First-principles data

Compound, Space group, Functional, Compression modulus [GPa]
Hf3RuZn2, P4/mmm, PBEsol, 149
ZrTa2WC4, C2/m, r²SCAN, 316
Ca3MgF8, Immm, r²SCAN, 77
LaVN2, P3121, PET-OMat-S (machine-learned potential), 128